IrPtGe2 in P21/m by r2SCAN → electronic density of states near the Fermi level (within about 0.4 eV) 0.179 states/eV per atom